DFT results

PET-OMat-S+D3(BJ) (machine-learned potential) run on skippenite (Bi₂Se₂Te), Cd atom occupying a Bi lattice site, on 1 of 14 sublattice sites finished: substitution energy = 0.1 eV
r2SCAN+SOC run on ordered GaAs₀.₆₂₅Sb₀.₃₇₅ (Pmm2), Te atom occupying an As lattice site (site 1 of 4), on 1 of 10 sublattice sites (remark: doubtful: it includes the strain energy of another functional's geometry) finished: substitution energy = 0.8 eV